Computed values

crystal  system  method  remark  result
adsorbed CH₃OH → adsorbed CH₃O + adsorbed H on Ru(101̄5) bearing 2.4 Me-amd ligands per nm²  1.69 nm² cell, Me-amd: N,N'-dimethylacetamidinate  harmonic transition-state theory on r2SCAN+rVV10//rev-vdW-DF2  the same calculation in rev-vdW-DF2 missed its lab check on clean surfaces' barriers; any barrier to entering the layer is left out  log10 of the reaction probability per collision from the gas (300 °C, if the layer doesn't block it) -0.9
reaction CO* → C* + O* on Mo(110) precovered with 2.3 acac per nm²  1.75 nm² cell, acac: acetylacetonate  harmonic transition-state theory on r2SCAN+rVV10//rev-vdW-DF2  the same calculation in rev-vdW-DF2 missed its lab check on clean surfaces' barriers; the layer has a lower arrangement that the search missed; any barrier to entering the layer is left out  log10 of the reaction probability per collision from the gas (300 °C, if the layer doesn't block it) 0.0
the reaction Ir(CH2CHCH2)(CO)3* → Ir(CH2CCH2)(CO)3* + H* on Ir(211) precovered with 7.7 CO per nm²  1.82 nm² cell  harmonic transition-state theory on optB88-vdW//rev-vdW-DF2  the same calculation in rev-vdW-DF2 missed its lab check on clean surfaces' barriers; may be too fast, as any rise to the separated fragments isn't counted  log10 of the reaction probability per collision from the gas (300 °C, if the layer doesn't block it) 0.0
the reaction Ni(Me-amd)2* → Ni(CH3NC(CH3)NCH2)(Me-amd)* + H* on Al/Ni-terminated NiAl(110) precovered with 2.4 Me-amd per nm²  1.64 nm² cell, Me-amd: N,N'-dimethylacetamidinate  harmonic transition-state theory on rev-vdW-DF2  this method missed its lab check on clean surfaces' barriers; any barrier to entering the layer is left out; may be too fast, as any rise to the separated fragments isn't counted  log10 of the reaction probability per collision from the gas (300 °C, if the layer doesn't block it) -5.7
reaction Si2Cl6* → 2 SiCl3* on Co/Si-terminated CoSi(100) precovered with 2.6 acac per nm²  1.56 nm² cell, acac: acetylacetonate  harmonic transition-state theory on RPBE//rev-vdW-DF2  a lower path, on which other bonds change too, may exist; may be too fast, as any rise to the separated fragments isn't counted  log10 of the reaction probability per collision from the gas (300 °C, if the layer doesn't block it) -41.6
the reaction Rh(Me-amd)(CO)2* → Rh(Me-amd)(CO)* + CO* on Rh(111) precovered with 7.6 CO per nm²  1.57 nm² cell, Me-amd: N,N'-dimethylacetamidinate  harmonic transition-state theory on r2SCAN+rVV10//rev-vdW-DF2  the same calculation in rev-vdW-DF2 missed its lab check on clean surfaces' barriers; any barrier to entering the layer is left out; the slab's lower magnetic state isn't used; may be too fast, as any rise to the separated fragments isn't counted  log10 of the reaction probability per collision from the gas (300 °C, if the layer doesn't block it) 0.0
Ti(CH₃)Cl₃* → TiCl₃* + CH₃* on silicon-terminated C54-TiSi₂(111) with 10.3 preadsorbed Cl/nm²  1.36 nm² surface supercell  harmonic transition-state theory on r2SCAN+rVV10//rev-vdW-DF2  the same calculation in rev-vdW-DF2 missed its lab check on clean surfaces' barriers; the layer has a lower arrangement that the search missed; the surface itself rearranges; counts from the reactant's rearranged layer; may include a further rebuilding of the surface; may be too fast, as any rise to the separated fragments isn't counted  log10 of the reaction probability per collision from the gas (300 °C, if the layer doesn't block it) -11.6
the reaction CoCp(CO)2* → Co(cyclo[CCHCHCHCH])(CO)2* + H* on Si-terminated CoSi2(111) precovered with 2.7 N(CH3)2 per nm²  1.49 nm² cell  harmonic transition-state theory on RPBE//rev-vdW-DF2  may be too fast, as any rise to the separated fragments isn't counted  log10 of the reaction probability per collision from the gas (300 °C, if the layer doesn't block it) -22.6
reaction Ni(iPr-dad)2* → Ni(CH3CH(CH3)NCHCHNC(CH3)CH3)(iPr-dad)* + H* on Ni/Si-terminated NiSi(111) precovered with 3.9 Cl per nm²  1.54 nm² cell, iPr-dad: 1,4-diisopropyl-1,4-diazabutadiene  harmonic transition-state theory on rev-vdW-DF2  this method missed its lab check on clean surfaces' barriers; the layer rearranges into a higher form than its reference, and a lower one may exist; the search may have missed a lower arrangement of the layer; any barrier to entering the layer is left out; may be too fast, as any rise to the separated fragments isn't counted  log10 of the reaction probability per collision from the gas (300 °C, if the layer doesn't block it) -0.3
the reaction Cu(dmap)2* → Cu(dmap)* + dmap* on Al-terminated θ-CuAl2(001) precovered with 21.9 Cu per nm²  1.83 nm² cell, dmap: 1-dimethylamino-2-propoxide  harmonic transition-state theory on RPBE//rev-vdW-DF2  the layer has a lower arrangement that the search missed; the saddle has no imaginary mode on a rigid slab; the layer rearranges into a lower form than its reference; the layer is metastable; may be too fast, as any rise to the separated fragments isn't counted  log10 of the reaction probability per collision from the gas (300 °C) 0.0
SiH₂I₂* ⟶ SiH₂I* + I* on a 8.8 nm⁻² Cl-precovered, Si-terminated RhSi(011) surface (MnP type, b < a < c)  1.58 nm² surface supercell  harmonic transition-state theory on r2SCAN+rVV10//rev-vdW-DF2  the same calculation in rev-vdW-DF2 missed its lab check on clean surfaces' barriers; a lower path may have been missed; any barrier to entering the layer is left out  log10 of the reaction probability per collision from the gas (300 °C, if the layer doesn't block it) -7.5